We ran revPBE on orthorhombic Fe3CoB4 (Imm2, #44) (remark: doubtful: it includes the strain energy of another functional's geometry) and found that its formation energy per atom is -0.35 eV/atom.
When Nb4AlC3 MAX phase (at 2 GPa) is calculated with PET-OMat-S (machine-learned potential), the cell volume per atom is 13.0 Å³/atom.
When orthorhombic Mg14HfSn (Amm2, #38) is calculated with PBE, the cell volume per atom is 22.6 Å³/atom.
When orthorhombic Zn3SSeTe (Imm2, #44) is calculated with PBEsol, the cell volume per atom is 23.0 Å³/atom.
When trigonal In2GaAs3 (P3m1, #156) is calculated with PET-MAD-S 1.6 (machine-learned potential), the elastic stiffness constant C44 is 26.09 GPa, the isotropic Poisson ratio (VRH) is 0.285, the Vickers hardness (empirical model) is 4.343 GPa, the longitudinal wave speed c_L in a polycrystal is 4.188 km s⁻¹, the transverse sound velocity v_t of the polycrystalline aggregate is 2.296 km s⁻¹ and the Debye temperature derived from elastic moduli is 255.3 K.
When K3NbO8 (I-42m) (+3.6% biaxial strain in the (100) plane, other dimensions held) is calculated with revTPSS, the calculated smallest direct gap is 3.122 eV.
When Mg3ZnO4 (C2/m) (C2/m order with 46% unlike pairs) is calculated with PBE, the cell volume per atom is 9.7 Å³/atom.
We ran HSE06@PBE on Ge3N4 (I-43d) (-0.75% biaxial strain in the (110) plane) and found that its calculated smallest direct gap is 3.121 eV.
When a 2D slab of tantalum(IV) sulfide (+0.8% biaxial strain in its plane) is calculated with LDA (remark: without LO-TO splitting), the maximum zone-center phonon frequency (no LO-TO splitting) is 375 cm^-1.
When tetragonal Sr2TiSnO6 (P4/mmm, #123) is calculated with PBE, the G_VRH is 95.74 GPa, the Young's modulus (Voigt–Reuss–Hill average) is 238.2 GPa, the elastic stiffness constant C11 is 288.5 GPa, the elastic stiffness constant C12 is 86.50 GPa and the elastic stiffness constant C13 is 87.38 GPa.
When rhombohedral ScInN2 (R-3m, #166) is calculated with r²SCAN, the calculated band-gap energy is 2.26 eV.
When hexagonal WTaSb2 (P-6m2, #187) is calculated with PBE, the cell volume per atom is 20.7 Å³/atom.
We ran r²SCAN on rhombohedral Hg2TeS (R-3m, #166) and found that its cell volume per atom is 24.7 Å³/atom.
When Ba2PbSnO6 (P4/mmm) is calculated with AM05, the cell volume per atom is 14.9 Å³/atom.
When Li2MnN2 (P-3m1) is calculated with LDA (VWN), the maximum spin magnetic moment on a single atom is 2.591 μ_B.
When Hf3Nb5N8 (Fmm2) is calculated with MACE-MPA-0 (machine-learned potential), the lowest Γ-point phonon frequency excluding acoustic modes (imaginary reported as negative) is 96.17 cm^-1.